Simulation summary

At the GGA-PBEsol level, WV3N4 in Cmm2, No. 35 shows a lowest Γ-point phonon frequency excluding acoustic modes (imaginary reported as negative) of 237.4 1/cm, an e-ph coupling constant of 0.131 and an electronic mean free path ℓ at room temperature of 17.72 nm.
At the PET-MAD-S 1.6 (machine-learned potential) level, SrLaCuGa in F-43m, No. 216 shows a lowest Γ-point phonon frequency excluding acoustic modes (imaginary reported as negative) of 26.71 1/cm.